* HfTiSn2S8 in No. 12, [100]–[010] shear strain: +3%: r2SCAN average nearest-neighbor distance ⟨dNN⟩ 2.495 Å, distance from hafnium to the closest atom in its first coordination shell 2.530 Å, longest Hf bond length in the first coordination shell 2.582 Å
* molybdenum monocarbide in No. 194, same cell size and shape as MoN: PBE average nearest-neighbor distance ⟨dNN⟩ 2.178 Å, C-site bond length averaged over the 6 nearest neighbours 2.178 Å
* FeCoB2 in No. 31, [001]–[100] shear strain: +2.4%: PBE average nearest-neighbor distance ⟨dNN⟩ 1.950 Å, distance from cobalt to the closest atom in its first coordination shell 2.084 Å, longest Co bond length in the first coordination shell 2.136 Å
* B31 nickel monosilicide, (001) in-plane biaxial strain of +1.6%, no out-of-plane cell relaxation: PBEsol average nearest-neighbor distance ⟨dNN⟩ 2.283 Å, distance from silicon to the closest atom in its first coordination shell 2.283 Å, longest Si bond length in the first coordination shell 2.709 Å
* Zr2GeSiO8 in I-4, +2% biaxial strain in the (100) plane, other dimensions held: PBE average nearest-neighbor distance ⟨dNN⟩ 1.814 Å, distance from zirconium to the closest atom in its first coordination shell 2.130 Å, longest Zr bond length in the first coordination shell 2.422 Å
* lithium tellurite in No. 15, (001) in-plane biaxial strain of -3.6%, no out-of-plane cell relaxation: PBE+D3(BJ) average nearest-neighbor distance ⟨dNN⟩ 1.872 Å, distance from lithium to the closest atom in its first coordination shell 1.865 Å, longest Li bond length in the first coordination shell 1.959 Å
* AuGaBr4 in C2/m, at 3 GPa: PBE+D3(BJ) (remark: doubtful) average nearest-neighbor distance ⟨dNN⟩ 2.404 Å
* BaSrFeBiO6 in No. 216, (001) in-plane biaxial strain of +3.6%, no out-of-plane cell relaxation: PBEsol (remark: not the ground state) average nearest-neighbor distance ⟨dNN⟩ 2.145 Å, distance from oxygen to the closest atom in its first coordination shell 1.847 Å, longest O bond length in the first coordination shell 1.941 Å
* ZrPtSi2 in No. 26, under uniaxial strain of +2% in the [010] direction, other dimensions fixed: PBEsol average nearest-neighbor distance ⟨dNN⟩ 2.562 Å, distance from silicon to the closest atom in its first coordination shell 2.462 Å, longest Si bond length in the first coordination shell 3.050 Å
* TiSiC2 in P3m1, +1.5% biaxial strain in the (0001) plane, other dimensions held: PBEsol average nearest-neighbor distance ⟨dNN⟩ 1.930 Å, distance from silicon to the closest atom in its first coordination shell 1.890 Å, longest Si bond length in the first coordination shell 1.960 Å
* CsHgCl3 in No. 221, same cell size and shape as CsPbCl3: PBE average nearest-neighbor distance ⟨dNN⟩ 3.106 Å, Hg-site bond length averaged over the 6 nearest neighbours 2.868 Å
* In2GeSiO7 in No. 8, same cell size and shape as Sc2GeSiO7: PBEsol average nearest-neighbor distance ⟨dNN⟩ 1.749 Å, In-site bond length averaged over the 6 nearest neighbours 2.150 Å
* C-type scandium oxide: PBEsol (remark: doubtful) average nearest-neighbor distance ⟨dNN⟩ 2.080 Å, a 9.788 Å, Sc-site bond length averaged over the 6 nearest neighbours 2.109 Å [observed: a = 9.849 Å (cubic C-type (bixbyite))]
* TiTaC2 in No. 59, [001]–[100] shear strain: +1.5%: r2SCAN average nearest-neighbor distance ⟨dNN⟩ 2.167 Å, distance from tantalum to the closest atom in its first coordination shell 2.176 Å, longest Ta bond length in the first coordination shell 2.242 Å
* BaFeO3 in No. 221, same cell size and shape as SrFeO3: PBEsol average nearest-neighbor distance ⟨dNN⟩ 2.055 Å, Ba-site bond length averaged over the 12 nearest neighbours 2.684 Å
* NiAs-type SnCu, under uniaxial strain of +2.25% in the [0001] direction, other dimensions fixed: PBE average nearest-neighbor distance ⟨dNN⟩ 2.671 Å, distance from tin to the closest atom in its first coordination shell 2.750 Å, longest Sn bond length in the first coordination shell 2.750 Å
* YSc6AlN8 in C2/m, +1.6% uniaxial strain along [001], other dimensions held: PBE average nearest-neighbor distance ⟨dNN⟩ 2.207 Å, distance from scandium to the closest atom in its first coordination shell 2.202 Å, longest Sc bond length in the first coordination shell 2.357 Å
* GaAlO3 in No. 160, (0001) in-plane biaxial strain of +2%, no out-of-plane cell relaxation: PBEsol average nearest-neighbor distance ⟨dNN⟩ 1.926 Å, distance from oxygen to the closest atom in its first coordination shell 1.818 Å, longest O bond length in the first coordination shell 2.077 Å
* HfVO4 in No. 113, (001) in-plane biaxial strain of +2%, no out-of-plane cell relaxation: PBEsol average nearest-neighbor distance ⟨dNN⟩ 1.955 Å, distance from hafnium to the closest atom in its first coordination shell 2.071 Å, longest Hf bond length in the first coordination shell 2.127 Å
* In2NSb in Cm, -3.6% uniaxial strain along [100], other dimensions held: PBEsol average nearest-neighbor distance ⟨dNN⟩ 2.306 Å, distance from nitrogen to the closest atom in its first coordination shell 2.137 Å, longest N bond length in the first coordination shell 2.235 Å
* chromium(II) orthosilicate in No. 70, under uniaxial strain of +3% in the [001] direction, other dimensions fixed: PBE average nearest-neighbor distance ⟨dNN⟩ 1.765 Å, distance from silicon to the closest atom in its first coordination shell 1.657 Å, longest Si bond length in the first coordination shell 1.657 Å
* HfTiB2 in Pmc21, +2% uniaxial strain along [100], other dimensions held: PBEsol average nearest-neighbor distance ⟨dNN⟩ 2.137 Å, distance from boron to the closest atom in its first coordination shell 1.867 Å, longest B bond length in the first coordination shell 1.867 Å
* TiNbN2 in No. 12, under uniaxial strain of +1.6% in the [100] direction, other dimensions fixed: LDA average nearest-neighbor distance ⟨dNN⟩ 2.131 Å, distance from titanium to the closest atom in its first coordination shell 2.102 Å, longest Ti bond length in the first coordination shell 2.157 Å
* Ga3NPAs in P3m1, on the lattice of Al3NPAs: PBE average nearest-neighbor distance ⟨dNN⟩ 2.175 Å, Ga-site bond distance averaged over the first neighbor shell 2.245 Å